revTPSS gives HfZrTi2Si2Ge2 [Pm, no. 6] (superlattice with a 1 + 1 repeat) a density of states within about 0.4 eV of the Fermi level of 0.371 states/eV per atom.